Within r²SCAN+rVV10, Sn(NMe2)4 adsorbed on dried amorphous SiO2, with strained, exposed Si and 1.4 free OH per nm² (coverage 0.69 per nm², intact) (remark: one small patch, and a learned potential made the glass; the surface is metastable, as it has a lower form) is found to have a sum of the net atomic Bader charges over the adsorbate of -0.01 e and an adsorption-induced change in vacuum level, ΔE<sub>vac</sub> of -1.37 eV. An O atom (bonded to 1 In and 3 Zn; 3.30 Å from the defect) at interstitial H (charge -1; as a hydroxyl; nearest metals Zn at 2.3 Å, Zn at 2.4 Å, Zn at 2.5 Å, Zn at 2.7 Å and Zn at 2.9 Å) in amorphous ternary oxide containing indium and zinc in a mole ratio of 1 to 3 was studied in HSE06 on r²SCAN geometries (remark: such values missed their lab check; a learned potential made the glass; it may ionize in a larger cell; metals trap two of the electrons, and in HSE06 such forms are almost never as stable as charge +1; includes a lasting rearrangement of the glass), where its ¹⁷O quadrupole coupling constant (C_Q) equals 2.92 MHz.